Computed values

Within r2SCAN, a (110) slab of Nb₅W₃ intermetallic (P4/mmm) (film 6.8 angstroms in thickness) is found to have a surface energy of 2.75 J/m².